Tl2PdCl3Br (Amm2), Cd substituting for Tl, 1 in 8 / r2SCAN+rVV10 / energy of substitution 0.82 eV
layered lithium niobite, Ag-for-Nb substitution (Ag_Nb), 1 out of 8 / SCAN+rVV10 (remark: doubtful: it includes the strain energy of another functional's geometry) / energy of substitution 6.56 eV